{"formula": "bare (0001) surface of α-quartz SiO₂, capped by siloxane (Si–O–Si) bridges", "case": "etch step (*O)3SiF + HCl(g) → (*O)2SiClF + *OH (HCl breaking the Si-O back bond; once the site has reacted with 1 HF), 1.44 nm² cell", "xc": "r2SCAN+rVV10", "Si-Cl distance at the transition state (a bond that the reaction forms) [Å]": 2.44, "O-H distance at the transition state (a bond that the reaction forms) [Å]": 1.09, "chlorine–hydrogen separation in the transition state for the bond that breaks [Å]": 1.71, "silicon–oxygen separation in the transition state for the bond that breaks [Å]": 1.74, "lower bound on the imaginary frequency of the transition state [cm⁻¹]": 257}
{"formula": "non-crystalline In-Ga oxide of metal composition In:Ga = 1:1", "case": "Ga atom (bonded to 4 O; 3.93 Å from the defect) at an O vacancy holding one H (charge +1; as H on metal; the missing O was bonded to 1 In and 2 Ga; nearest metals Ga at 1.6 Å, In at 2.2 Å, Ga at 2.8 Å, In at 3.4 Å and Ga at 3.6 Å)", "xc": "r²SCAN", "remark": "not checked against measurements; a learned potential made the glass; includes a lasting rearrangement of the glass; without the cell's charged background, about 0.2 eV higher per unit of positive charge; with the core hole its sign may differ", "Ga 1s binding energy shift in the initial-state approximation, relative to the Ga mean in the pristine film [eV]": 0.20, "Ga 1s binding energy shift in the initial-state approximation, relative to the same atom without the defect [eV]": 0.20}
{"formula": "otherwise clean Si(001)-2×1", "case": "reaction GeCl3* → GeCl2* + Cl* (decomposition of an adsorbed fragment; the group's Cl moves to a surface Si atom that is two bonds from its site, and its Ge atom bonds to a surface Si atom that is two bonds from its site) at the two atoms of one dimer (Si-GeCl3 and Si-Cl), 2.36 nm² cell", "xc": "RPBE//r2SCAN+rVV10", "remark": "not checked against measurements; the surface rearranged as it relaxed", "reaction energy for forming the product at the most favorable site found [eV]": -1.06}
{"formula": "c-In₂O₃", "case": "Mo on the In site complexed with the O self-interstitial, charge 0, spin 1/2, on the In site with 6 O at a mean 2.19 Å, about C1 symmetry, nucleus: Mo with 7 O at 1.80 to 2.38 Å, part of the defect and with the most spin", "xc": "PBEsol on HSE06 geometries", "remark": "not checked against measurements", "⁹⁵Mo quadrupolar coupling constant CQ [MHz]": -7.12}
{"formula": "InGaZnO₄ in non-crystalline form", "case": "reaction Zn-O + NH3 → Zn-NH2 + H-O of one molecule with one Zn-O bond, mean over 2 typical bonds", "xc": "r2SCAN on r2SCAN+rVV10 geometries", "remark": "barely checked against measurements; a learned potential made the glass; probably about 0.2 eV too low, to judge by coupled cluster on molecules; the search is unsure in glasses with a metal; the molecule may have easier ways to react; at some sites the attacked bond doesn't fully break", "transition state energy ETS (referenced to the free gas and pristine glass) [eV]": 2.21}
{"formula": "regular Si-O bond near the o-HfO₂(100)/a-SiO₂ interface", "case": "0.6 Å into the amorphous SiO2 from interface 1, total charge 0, reaction: among the atoms of Si-O + H2O, a step that breaks Hf-O, Hf-O and O-H and forms Hf-O and O-H", "xc": "r2SCAN+rVV10", "remark": "one path at one site in one model; a more direct path may be much lower; not checked against measurements", "forward activation energy [eV]": 1.86, "activation energy of the reverse reaction [eV]": 0.35}
{"formula": "O dangling bond (backed by two Hf) with Cl in place of the O near the interface of amorphous HfO2 on monolayer WS2", "case": "1.2 Å into the amorphous HfO2 from interface 1", "xc": "r2SCAN+rVV10", "remark": "one site in one model; not checked against measurements", "passivation reaction energy (negative if exothermic) exchanging atoms with Cl2 molecules and O2 molecules (Fermi level at mid-gap of monolayer WS2) [eV]": 0.53}
{"formula": "bare, unpassivated (1̄11) surface of the monoclinic polymorph of HfO₂", "case": "surface O atom (bonded to 2 Hf, and to Al of the adsorbate; level with the adsorbate-free surface's top heavy atom) beside intact adsorbed AlMe2(OiPr), coverage 0.76 per nm²", "xc": "PBEsol ΔSCF on r2SCAN+rVV10 geometries", "remark": "its lab check passed, but had no case like this", "O 1s binding energy (referenced to the vacuum level of the adsorbate-free surface, calibrated to one measured line) [eV]": 535.48, "ΔBE(O 1s) vs. the substrate peak [eV]": -0.17}
{"formula": "amorphous In-Ga-Zn oxide (In:Ga:Zn = 2:1:3)", "case": "O atom (bonded to 1 In, 1 Ga and 2 Zn; 3.16 Å from the defect) at an O vacancy with two H 3.6 and 3.9 Å away (charge +2; as one H on metal and a hydroxyl; the missing O was bonded to 1 In and 3 Zn; the metals nearest to the vacant site are Zn at 1.7 Å, Zn at 2.2 Å, Zn at 2.2 Å, In at 2.5 Å and Zn at 3.0 Å)", "xc": "LAK on r2SCAN geometries", "remark": "such values missed their lab check; a learned potential made the glass", "C_Q (e²qQ/h) of ¹⁷O [MHz]": 1.95}
{"formula": "the intermediate in the aqueous oxidation of the Si-H bond of SiH2(NH2)-H (a cluster model of hydrogen-rich nitride or polysilazane) by H2O2", "case": "3 further explicit waters, etchant at 1 mol/L, multistep oxidation; at this point: adduct", "xc": "ωB97M-V/SMD//B3LYP-D4", "Si-H WBO (bond to leaving group)": 0.90, "net atomic charge of the silicon centre from intrinsic atomic orbitals [e]": 0.97, "intrinsic atomic orbital (IAO) charge of the departing hydrogen [e]": -0.20, "Wiberg bond index (WBI) for the new Si-O bond": 0.51}
{"formula": "non-crystalline Ga-Zn oxide of metal composition Ga:Zn = 1:5", "case": "O atom (neighbours Ga at 1.88 Å (which has 4 O), Zn at 1.95 Å (4 O), Zn at 1.99 Å (4 O), Zn at 2.24 Å (5 O); 2.49 Å from the defect) at an O vacancy with one H 2.4 Å away (charge -1; as H on metal; the missing O was bonded to 4 Zn; the metals nearest to the vacant site are Zn at 1.6 Å, Zn at 1.6 Å, Zn at 1.8 Å, Zn at 2.3 Å and Zn at 3.2 Å)", "xc": "LAK ΔSCF on r2SCAN geometries", "remark": "not checked against measurements; a learned potential made the glass; the structure isn't a minimum in HSE06; it may ionize in a larger cell; metals trap two of the electrons, and in HSE06 such forms are almost never as stable as charge +1; without the cell's charged background, about 0.2 eV higher per unit of positive charge", "O 1s core-level binding energy shift relative to the O average in the defect-free film [eV]": 0.15}
{"formula": "amorphous Ru36W24N40", "case": "melt-quenched", "xc": "r2SCAN on PBEsol geometries", "remark": "a learned potential made the glass", "approx. PDOS_Ru(EF)/ΣPDOS(EF) [%]": 66, "approx. PDOS_W(EF)/ΣPDOS(EF) [%]": 26, "approx. PDOS_N(EF)/ΣPDOS(EF) [%]": 8}
{"formula": "zinc-blende GaAs", "sg": "F-43m", "case": "Pt on Ga's site, charge +1, spin 1, about Cs symmetry, nucleus: Pt with 4 As at 2.42 to 2.44 Å, part of the defect and with the most spin", "xc": "PBEsol on HSE06 geometries", "remark": "transition-metal guests' couplings missed their lab check; the ground state is unsure; sensitive to the k-mesh; much of the isotropic part may be the PAW potential's error; the orbital term is left out, and may be large", "isotropic hyperfine interaction a_iso with platinum-195 [MHz]": -202}
{"formula": "amorphous Si3N4 with 4.3 F and 4.3 NH per nm²", "case": "band of the N-H stretch of hydrogen-bonded NH bonded to two Si (2 modes per cell), 1.2 nm² cell", "xc": "PBEsol", "remark": "such values missed their lab check in r2SCAN+rVV10; one small patch, and a learned potential made the glass", "intensity-weighted band center in the harmonic approximation [cm⁻¹]": 3432}
{"formula": "tetragonal PbZr₀.₅Ti₀.₅O₃(001) thin film (space group P4mm) with palladium (001) top and bottom electrodes shorted together", "case": "16 cation planes thick, ending in (Zr,Ti)O2 below and PbO above, ordered alloy, fcc Pd strained to fit the film, single domain, polarized toward the top interface", "xc": "r2SCAN+rVV10", "remark": "the same calculation in HSE06 missed its lab check; sensitive to the k-mesh; sensitive to spin", "Schottky barrier for electrons ΦBn (P away from the contact) [eV]": 1.82, "Φn (P pointing toward the interface) [eV]": 2.03, "hole Schottky barrier height with polarization pointing away from the interface [eV]": 0.98, "p-type Schottky barrier with polarisation pointing towards the interface [eV]": 0.77}
{"formula": "reaction Ru(CH2CHCHCH2)(PhEt)* → Ru(CH2CHCHCH2)* + PhEt* on Ru(0001) precovered with 7.5 CO per nm²", "case": "1.59 nm² cell, PhEt: ethylbenzene", "xc": "RPBE//rev-vdW-DF2", "remark": "an adsorbate's ring lies on the surface, and has nearly left its metal; an adsorbed state may be short-lived; the reactant is unbound in this method, so this means little", "intrinsic activation energy of the surface step, from the adsorbed reactant [eV]": 0.54}
{"formula": "S diffusion along the Σ13 (431)[-111] symmetric tilt grain boundary in fcc Cu", "xc": "RPBE", "remark": "the same calculation in r2SCAN missed its lab check", "activation energy for migration of the S–vacancy pair on Cu sites along [1̄11] [eV]": 1.04, "activation energy for migration of the S–vacancy pair on Cu sites along [25̄7] [eV]": 1.04}
{"formula": "hydroxylated (1̄11) surface of monoclinic ZrO₂ with 4.5 bridging OH groups per nm²", "case": "surface O atom (bonded to Zr, and to Hf of the adsorbate; 0.7 Å above the adsorbate-free surface's top heavy atom; one of 2 alike) beside the adsorbed product of the step O-H* + O-HfCl3* → (O)2HfCl2* + HCl (earlier: HfCl4 binds at O-H and loses Cl as HCl), coverage 0.75 per nm²", "xc": "PBEsol ΔSCF on r2SCAN+rVV10 geometries", "remark": "its lab check passed, but had no case like this; the product may have lower forms", "O 1s binding energy (referenced to the vacuum level of the adsorbate-free surface, calibrated to one measured line) [eV]": 533.48, "ΔBE(O 1s) vs. the substrate peak [eV]": -1.35}
{"formula": "am-Ga₂O₃", "case": "O vacancy with one H 2.1 Å away (charge 0; as H on metal; the missing O was bonded to 3 Ga; the metals nearest to the vacant site are Ga at 1.1 Å, Ga at 1.8 Å, Ga at 3.0 Å, Ga at 3.5 Å and Ga at 3.7 Å)", "xc": "LAK on r2SCAN geometries", "remark": "not checked against measurements; a learned potential made the glass; this form is never the stable one in HSE06", "overall ESR hyperfine broadening from In, Ga and H nuclei (standard deviation σ) [mT]": 40.8, "RMS field spread σB of the whole In, Ga and H EPR hyperfine pattern about its center of gravity (largest single-nucleus contribution excluded) [mT]": 7.3, "normalized participation ratio of the spin density (~180-atom cell)": 0.038}
{"formula": "amorphous phase of In-Ga-Zn-O with 4:1:1 cation stoichiometry", "case": "Zn atom (neighbours O at 1.98, 1.98, 2.03 and 2.05 Å; nearest metal Zn at 3.04 Å; 2.46 Å from the defect) at an O vacancy (charge +2; the missing O was bonded to 3 In and 2 Zn; nearest metals In at 2.3 Å, Zn at 2.5 Å, In at 2.5 Å, Zn at 2.5 Å and In at 2.6 Å)", "xc": "HSE06 on r2SCAN geometries", "remark": "such values missed their lab check; a learned potential made the glass; includes a lasting rearrangement of the glass", "electric quadrupole interaction constant C_Q(⁶⁷Zn) [MHz]": 17.4, "asymmetry ηQ of the quadrupole coupling tensor": 0.66}
{"formula": "P6₃mc phase of GaN with 1.39% of its gallium atoms replaced by hafnium (6.1×10²⁰ cm⁻³)", "case": "periodic array of neutral dopants, at the undoped r2SCAN lattice, no spin-orbit coupling", "xc": "r²SCAN", "remark": "not checked against measurements", "VBM shift upon doping, with host-core alignment [eV]": -0.047, "unfolded spectral weight of the valence band maximum [%]": 97, "Hf contribution to the valence band maximum [%]": 0.2, "dopant-induced CB edge shift (host-core reference) [eV]": -0.012, "retained spectral weight at the conduction band minimum (CBM) [%]": 99, "Hf contribution to the conduction band minimum [%]": 0.4}
{"formula": "non-crystalline Ga-Zn oxide of metal composition Ga:Zn = 1:1", "case": "Ga atom (bonded to 4 O and 1 H; to 4 O without the defect; 1.76 Å from the defect) at interstitial H (charge -1; as H on metal; nearest metals Zn at 1.7 Å, Ga at 1.8 Å, Zn at 2.6 Å, Ga at 2.7 Å and Zn at 2.7 Å)", "xc": "r²SCAN", "remark": "such values missed their lab check; a learned potential made the glass; usually not the lowest form at this charge", "NQCC C_Q for Ga-71 [MHz]": -19.3, "asymmetry ηQ of the quadrupole coupling tensor": 0.59}
{"formula": "otherwise bare GaP(110) surface", "case": "reaction C2H5* + H* → C2H6(g) (recombinative desorption) at two bonded surface atoms (Ga-C2H5 and P-H), 1.25 nm² cell", "xc": "r2SCAN+rVV10", "TS bond length of the new C-H bond [Å]": 1.59, "saddle-point distance R(Ga···C) of the bond broken in the reaction [Å]": 2.14, "saddle-point distance R(P···H) of the bond broken in the reaction [Å]": 1.72, "lower bound on the imaginary frequency of the transition state [cm⁻¹]": 1129}
{"formula": "unfunctionalized TiN(100)", "case": "ordered monolayer of the amine C4H11N (R-NH2 → RNH2*, R = butyl)", "xc": "rev-vdW-DF2", "remark": "not checked against measurements; a small difference, which magnifies errors", "incremental reaction energy per added molecule (3.20 → 3.74 nm⁻², negative if exothermic) [eV]": -0.6, "incremental reaction energy per added molecule (3.74 → 4.48 nm⁻², negative if exothermic) [eV]": -0.9}